orthorhombic Hf0.5Zr0.5O2(100) slab supported on non-crystalline SiO2, added F atom (bonded to 1 Zr at 2.07 Å and 1 Hf at 2.17 Å with an angle of 123°; 0.7 Å into the orthorhombic Hf0.5Zr0.5O2 from the interface) at an O vacancy with added F (charge +1; 0.7 Å into the orthorhombic Hf0.5Zr0.5O2 from the interface) in a stack
functional: HSE06 hybrid DFT
remark: one small model of the interface; the alloy is an ordered stand-in
net charge on F from ground-state IAO population analysis: -0.49 e